First-principles data

ZnAlAsSe (Pmm2, orthorhombic) by an optimally tuned hybrid (PBE-based, with a spin-orbit correction) => theoretical band gap indirectness (E_dir − E_g) from the optimally tuned hybrid 0.00 eV